Computed values

SrIn<sub>2</sub>SnO<sub>6</sub> (R-3, rhombohedral) by DFT (r2SCAN) -> vibrational Helmholtz free energy at 50 K 60 meV/atom, vibrational Helmholtz free energy at 100 K 58 meV/atom, vibrational Helmholtz free energy at 200 K 48 meV/atom, vibrational Helmholtz free energy at 298 K 30 meV/atom, vibrational Helmholtz free energy at 600 K -63 meV/atom, vibrational Helmholtz free energy at 1000 K -242 meV/atom
SrBiO2(NO3) (Cm) by DFT (r2SCAN) -> powder SHG coefficient 2.98 pm/V, largest second-harmonic generation d coefficient for all-parallel polarisations 4.48 pm/V, Miller's delta 0.207 pm/V
K<sub>2</sub>Mn<sub>3</sub>Te<sub>4</sub> (Ibam, orthorhombic), for T = 300 K by r²SCAN+rVV10 -> frequency ω at which the normalized cumulative κ<sub>L</sub> reaches 50% 30 1/cm, frequency ω at which the normalized cumulative κ<sub>L</sub> reaches 90% 81 1/cm
Cs<sub>2</sub>LiScCl<sub>6</sub> (R-3m, rhombohedral), for T = 300 K by r²SCAN+rVV10 -> phononic part of the thermal conductivity for heat flow along the crystallographic a axis 0.69 W/mK, κ<sub>lat</sub> (b axis) 0.69 W/mK, c-axis phonon thermal conductivity k<sub>ph</sub> 0.68 W/mK
cubic SrSnO<sub>3</sub> (Pm-3m, cubic) by DFT (r2SCAN) -> high-frequency dielectric constant ε<sub>∞</sub> 3.87, vibrational part of the static dielectric constant 36.0, refr. index 1.97, n<sub>max</sub> − n<sub>min</sub> 0.000, reflectance R (hν < E<sub>g</sub>) 0.106, α<sub>el</sub> 7.81 Å³ per formula unit
Ag3SF (R3) by DFT (r2SCAN) -> ε(0) 12.1
Ni<sub>2</sub>GaSbO<sub>6</sub> (R3, rhombohedral) by hybrid DFT (HSE06) -> high-frequency dielectric constant ε<sub>∞</sub> 4.23, refr. index 2.06, n<sub>max</sub> − n<sub>min</sub> 0.014, reflectance R (hν < E<sub>g</sub>) 0.120, α<sub>el</sub> 12.8 Å³ per formula unit
TiP-type HfAs by DFT (r2SCAN) -> root-mean-square displacement of Hf along one axis at 298 K 0.071 Å, root-mean-square displacement of As along one axis at 298 K 0.067 Å
Zr3Ti2Ga3 (P63/mcm) by DFT (r2SCAN) -> vibrational Helmholtz free energy at 50 K 31 meV/atom, vibrational Helmholtz free energy at 100 K 28 meV/atom, vibrational Helmholtz free energy at 200 K 11 meV/atom, vibrational Helmholtz free energy at 298 K -17 meV/atom, vibrational Helmholtz free energy at 600 K -147 meV/atom, vibrational Helmholtz free energy at 1000 K -378 meV/atom
ecandrewsite (ZnTiO<sub>3</sub>) by DFT (r2SCAN) -> Fröhlich coupling constant α<sub>h</sub> 2.5, Fröhlich coupling constant α<sub>e</sub> 4.0
Ag2AuAlF6 (C2/m) by DFT (r2SCAN) -> RMS atomic displacement (Al, a axis, 298 K) 0.091 Å, rms displacement of Al along the b axis at 298 K 0.111 Å, square root of the c-axis mean-square displacement (MSD) of Al at 298 K 0.105 Å, RMS atomic displacement (F, a axis, 298 K) 0.123 Å, rms displacement of F along the b axis at 298 K 0.164 Å, square root of the c-axis mean-square displacement (MSD) of F at 298 K 0.148 Å
Nb<sub>2</sub>O<sub>3</sub> (R-3, rhombohedral), valence-band holes by r²SCAN + spin-orbit coupling (remark: The undoped crystal's own electrons and holes change the coefficient by 10 μV/K or more up to 10¹⁸ per cm³ at 300 K, up to 10²⁰ at 600 K and up to 10²⁰ at 900 K, and the second set's often at heavier doping and lower temperature too. Those values hang on the gap, and on giving electrons and holes the same relaxation time. r2SCAN usually makes a gap too narrow. HSE06 gives these bands a gap of 0.49 eV) -> Seebeck coefficient α for a doping density of 1e+18/cm³ at 300 K 323 μV/K, Seebeck coefficient α for a doping density of 1e+19/cm³ at 300 K 298 μV/K, Seebeck coefficient α for a doping density of 1e+20/cm³ at 300 K 126 μV/K, Seebeck coefficient α for a doping density of 1e+21/cm³ at 300 K 29 μV/K